{"compound": "In4I4Br", "space_group": "C2/m", "method": "r²SCAN+rVV10", "E_form [eV/atom]": -0.49}
{"compound": "YIr3Ge2", "space_group": "P6/mmm", "method": "r2SCAN", "E_form [eV/atom]": -0.68}